Simulation summary

| Compound | Symmetry | Theory | Result | measured |
|---|---|---|---|---|
| C8H13CdCl2N5O4 | P-1 | r2SCAN+rVV10 | hole DOS effective mass 13 m_e; VB effective density of states at 300 K 1.1e+21 cm^-3; E(VB) − E(VB−1) 0.03 eV | - |
| RbGaBP2O8(OH) | P21/c | r²SCAN | conduction-band effective mass 0.53 m_e | - |
| Na3BiSc2Se6 | C2/m | r²SCAN | mean Bader charge on sodium atoms 0.86 e; mean Bader charge on bismuth atoms 1.21 e; mean Bader charge on scandium atoms 1.83 e; mean Bader charge on selenium atoms -1.24 e | - |
| Ge4Sb2Te7 | R-3m | r2SCAN+rVV10 shifted to the HSE06 gap | ordinary refractive index at 589 nm 4.11; real part of the refractive index for E ∥ c at 589 nm 4.71 | Ge4Sb2Te7 (amorphous): refractive index = 3.4 (film, at 405 nm, 298 K) |
| Ag3Sn | I4/mmm | r²SCAN | mean Bader charge on silver atoms -0.08 e; mean Bader charge on tin atoms 0.24 e | - |
| NiRhCu | P21/m | r²SCAN | net magnetization 0.43 T; P(E_F) -47 % | - |
| LaAu3Al2 | Cmcm | r²SCAN | calculated bandgap 0.0 eV | - |
| Ni3Zn2 | R-3m | r²SCAN | interband part of Im ε(ω) at a photon energy of 0.5 eV 68; interband part of Im ε(ω) at a photon energy of 0.75 eV 38; interband part of Im ε(ω) at a photon energy of 1 eV 25; interband part of Im ε(ω) at a photon energy of 1.25 eV 21; interband part of Im ε(ω) at a photon energy of 1.5 eV 20; interband part of Im ε(ω) at a photon energy of 2 eV 15 | - |